Computed values

cleavage of cyclo[CH(SiI2)CHCHCHCH]* to cyclo[CH(SiI)CHCHCHCH]* + I* on HfSi(210), Si termination, with axis lengths b < c < a / harmonic transition-state theory on r2SCAN+rVV10//rev-vdW-DF2 (remark: the same calculation in rev-vdW-DF2 missed its lab check on barriers) / log10 of the forward rate constant in s⁻¹ (200 °C) 12.3 / log10 of the forward rate constant in s⁻¹ (300 °C) 12.3 / log10 of the forward rate constant in s⁻¹ (400 °C) 12.3 / log10 of the backward rate constant in s⁻¹ (300 °C, per site at unit coverages) 10.0
reaction HI* → H* + I* on Ru(0001) precovered with 1.9 (EtCp) per nm², A = 1.59 nm² / harmonic transition-state theory on rev-vdW-DF2 (remark: this method missed its lab check on clean surfaces' barriers) / log10 of the forward rate constant in s⁻¹ (200 °C) 11.5 / log10 of the forward rate constant in s⁻¹ (300 °C) 11.7 / log10 of the forward rate constant in s⁻¹ (400 °C) 11.9 / log10 of the backward rate constant in s⁻¹ (300 °C, per site at unit coverages) -8.1
Al(CH3)2F* → Al(CH3)F* + CH3* step on Al-terminated D0₂₃ ZrAl3(110) / harmonic transition-state theory on optB88-vdW//rev-vdW-DF2 (remark: the same calculation in rev-vdW-DF2 missed its lab check on barriers) / log10 of the forward rate constant in s⁻¹ (200 °C) 12.7 / log10 of the forward rate constant in s⁻¹ (300 °C) 12.7 / log10 of the forward rate constant in s⁻¹ (400 °C) 12.7 / log10 of the backward rate constant in s⁻¹ (300 °C, per site at unit coverages) 11.1 / log10 of the reaction probability per collision from the gas (300 °C) 0.0
the reaction AlCl2F* → AlClF* + Cl* on Al-terminated NiAl(100) / harmonic transition-state theory on rev-vdW-DF2 (remark: this method missed its lab check on barriers) / log10 of the forward rate constant in s⁻¹ (200 °C) 10.5 / log10 of the forward rate constant in s⁻¹ (300 °C) 11.0 / log10 of the forward rate constant in s⁻¹ (400 °C) 11.3 / log10 of the backward rate constant in s⁻¹ (300 °C, per site at unit coverages) 10.3 / log10 of the reaction probability per collision from the gas (300 °C) 0.0
TiBr4(ads) → TiBr3(ads) + Br(ads) on Al-terminated Al3Ti(110), CH3-precovered at 7.1 nm⁻², A = 1.4 nm² / harmonic transition-state theory on optB88-vdW//rev-vdW-DF2 (remark: the same calculation in rev-vdW-DF2 missed its lab check on clean surfaces' barriers; an adsorbed state may be short-lived; the layer has a lower arrangement that the search missed; the search may have missed a lower arrangement of the layer; the layer is metastable; getting through the layer probably has a higher barrier; may be too fast, as any rise to the separated fragments isn't counted) / log10 of the forward rate constant in s⁻¹ (200 °C) -3.8 / log10 of the forward rate constant in s⁻¹ (300 °C) -1.1 / log10 of the forward rate constant in s⁻¹ (400 °C) 0.8
SiI2CH2CHCH2(a) → CH2CHCH2(a) + SiI2(a), CoSi2(110), Co/Si termination / harmonic transition-state theory on optB88-vdW//rev-vdW-DF2 (remark: the same calculation in rev-vdW-DF2 missed its lab check on barriers; no saddle, and the path may rise further) / log10 of the forward rate constant in s⁻¹ (200 °C) 3.2 / log10 of the forward rate constant in s⁻¹ (300 °C) 5.2 / log10 of the forward rate constant in s⁻¹ (400 °C) 6.5
CH3OH* → CH2OH* + H* on Mo(321) precovered with 3.0 (CH3)3CN/nm², A = 1.67 nm² / harmonic transition-state theory on RPBE//rev-vdW-DF2 (remark: the layer has a lower arrangement that the search missed; the layer rearranges into a higher form than its reference, and a lower one may exist; the search may have missed a lower arrangement of the layer) / log10 of the forward rate constant in s⁻¹ (200 °C) 0.2 / log10 of the forward rate constant in s⁻¹ (300 °C) 2.4 / log10 of the forward rate constant in s⁻¹ (400 °C) 3.9 / log10 of the backward rate constant in s⁻¹ (300 °C, per site at unit coverages) -4.0
the reaction Al(dmap)Cl* → AlCl* + dmap* on Al/Cu-terminated θ-CuAl2(101), dmap: 1-dimethylamino-2-propoxide / harmonic transition-state theory on rev-vdW-DF2 (remark: this method missed its lab check on barriers) / log10 of the forward rate constant in s⁻¹ (200 °C) -0.3 / log10 of the forward rate constant in s⁻¹ (300 °C) 2.1 / log10 of the forward rate constant in s⁻¹ (400 °C) 3.9 / log10 of the backward rate constant in s⁻¹ (300 °C, per site at unit coverages) 6.7
CHCCHCHCHCCH* → CHCCHCHCHCC* + H* on Rh(100) / harmonic transition-state theory on r2SCAN+rVV10//rev-vdW-DF2 (remark: the same calculation in rev-vdW-DF2 missed its lab check on barriers) / log10 of the forward rate constant in s⁻¹ (200 °C) 5.6 / log10 of the forward rate constant in s⁻¹ (300 °C) 6.9 / log10 of the forward rate constant in s⁻¹ (400 °C) 7.9 / log10 of the backward rate constant in s⁻¹ (300 °C, per site at unit coverages) 6.7
CH2CHCHCH* + O* -> CH2CHCCH* + OH* on Ir (100) / harmonic transition-state theory on RPBE//rev-vdW-DF2 / log10 of the forward rate constant in s⁻¹ (200 °C, per site at unit coverages) -0.3 / log10 of the forward rate constant in s⁻¹ (300 °C, per site at unit coverages) 2.1 / log10 of the forward rate constant in s⁻¹ (400 °C, per site at unit coverages) 3.7 / log10 of the backward rate constant in s⁻¹ (300 °C, per site at unit coverages) -1.1
CH2CHCH* → CH2CHC* + H* on Pt(111) / harmonic transition-state theory on rev-vdW-DF2 (remark: this method missed its lab check on barriers) / log10 of the forward rate constant in s⁻¹ (200 °C) 9.1 / log10 of the forward rate constant in s⁻¹ (300 °C) 9.9 / log10 of the forward rate constant in s⁻¹ (400 °C) 10.4 / log10 of the backward rate constant in s⁻¹ (300 °C, per site at unit coverages) 7.6
the reaction AlH(CH3)2* → Al(CH3)2* + H* on Al/Sc-terminated Al3Sc(111) precovered with 2.5 Me-amd per nm², 2.03 nm² cell, Me-amd: N,N'-dimethylacetamidinate / harmonic transition-state theory on optB88-vdW//rev-vdW-DF2 (remark: the same calculation in rev-vdW-DF2 missed its lab check on clean surfaces' barriers) / log10 of the forward rate constant in s⁻¹ (200 °C) 12.4 / log10 of the forward rate constant in s⁻¹ (300 °C) 12.5 / log10 of the forward rate constant in s⁻¹ (400 °C) 12.6 / log10 of the backward rate constant in s⁻¹ (300 °C, per site at unit coverages) 10.1 / log10 of the reaction probability per collision from the gas (300 °C, if the layer doesn't block it) 0.0
reaction NH3* + I* → NH2* + HI* on Al/Cu-terminated η2-CuAl(001) (axes b < c < a) / harmonic transition-state theory on RPBE//rev-vdW-DF2 (remark: a lower minimum lies just before the saddle) / log10 of the forward rate constant in s⁻¹ (200 °C, per site at unit coverages) -4.4 / log10 of the forward rate constant in s⁻¹ (300 °C, per site at unit coverages) -1.2 / log10 of the forward rate constant in s⁻¹ (400 °C, per site at unit coverages) 1.1
Al–F scission on Al/Ru-terminated RuAl(110) (*Al(N(CH3)2)F → *Al(N(CH3)2) + *F) / harmonic transition-state theory on RPBE//rev-vdW-DF2 / log10 of the forward rate constant in s⁻¹ (200 °C) 6.6 / log10 of the forward rate constant in s⁻¹ (300 °C) 7.9 / log10 of the forward rate constant in s⁻¹ (400 °C) 8.8 / log10 of the backward rate constant in s⁻¹ (300 °C, per site at unit coverages) 12.8
reaction AlH2(EtCp)* → AlH(EtCp)* + H* on Al/Co-terminated CoAl(110) / harmonic transition-state theory on rev-vdW-DF2 (remark: this method missed its lab check on barriers; an adsorbate's ring lies on the surface, and has nearly left its metal) / log10 of the forward rate constant in s⁻¹ (200 °C) 12.9 / log10 of the forward rate constant in s⁻¹ (300 °C) 12.9 / log10 of the forward rate constant in s⁻¹ (400 °C) 13.0 / log10 of the backward rate constant in s⁻¹ (300 °C, per site at unit coverages) 12.5
reaction Ta((CH3)3CN)(N(CH3)2)N* + H* → Ta((CH3)3CN)N* + HN(CH3)2* on N-terminated ε-TaN(10-11) / harmonic transition-state theory on r2SCAN+rVV10//rev-vdW-DF2 (remark: the same calculation in rev-vdW-DF2 missed its lab check on barriers; the saddle is only one stage's, and another may be higher; DFT didn't follow the whole path) / log10 of the forward rate constant in s⁻¹ (200 °C, per site at unit coverages) -15.0 / log10 of the forward rate constant in s⁻¹ (300 °C, per site at unit coverages) -10.0 / log10 of the forward rate constant in s⁻¹ (400 °C, per site at unit coverages) -6.4 / log10 of the backward rate constant in s⁻¹ (300 °C, per site at unit coverages) 1.1
reaction HfCp(NH)Cl2* → HfCp(NH)Cl* + Cl* on Hf/N-terminated HfN(100) / harmonic transition-state theory on r2SCAN+rVV10//rev-vdW-DF2 (remark: the same calculation in rev-vdW-DF2 missed its lab check on barriers) / log10 of the forward rate constant in s⁻¹ (200 °C) 11.4 / log10 of the forward rate constant in s⁻¹ (300 °C) 11.6 / log10 of the forward rate constant in s⁻¹ (400 °C) 11.7 / log10 of the backward rate constant in s⁻¹ (300 °C, per site at unit coverages) 8.8
CHOH(ads) → COH(ads) + H(ads) on tetragonal MoSi2(110) (Mo/Si termination) / harmonic transition-state theory on RPBE//rev-vdW-DF2 / log10 of the forward rate constant in s⁻¹ (200 °C) 12.0 / log10 of the forward rate constant in s⁻¹ (300 °C) 12.3 / log10 of the forward rate constant in s⁻¹ (400 °C) 12.5 / log10 of the backward rate constant in s⁻¹ (300 °C, per site at unit coverages) 6.4